Simulation summary

Ru-on-Ru(10-11) thermal ALD (Ru(EtCp)(dmpd) → NH3), doses: 10 Pa for 2 s then 100 Pa for 10 s, with 5 s purges, dmpd: 2,4-dimethylpentadienyl
functional: a mean-field microkinetic model on rev-vdW-DF2 (worse than guessing on published processes)
remark: this model missed its lab check; the model has no sink for the precursor's carbon, so any that stays limits growth; self-limited growth
net GPC (Ru, 400 °C): 0.22 atoms/nm²